formula, system, theory, remark, ⁷¹Ga quadrupolar coupling constant C_Q [MHz]
amorphous InGaZnO4, "Ga atom (bonded to 4 O; 3.34 Å from the defect) at an O vacancy holding two H (charge 0; as two H on metals; the missing O was bonded to 2 In and 1 Zn; nearest metals In at 2.0 Å, In at 2.4 Å, Zn at 3.2 Å, Ga at 3.3 Å and Ga at 3.6 Å)", LAK on r2SCAN geometries, such values missed their lab check; a learned potential made the glass, 23.5